Calculations on TiPdPt2Si3Ge [Pm, #6] with GGA-PBEsol (remark: doubtful: the cell and its end members may not have kept one structure) yield an energy of mixing from TiPt3Si3Ge and TiPd3Si3Ge in the Pm structure of -5.195 meV/atom.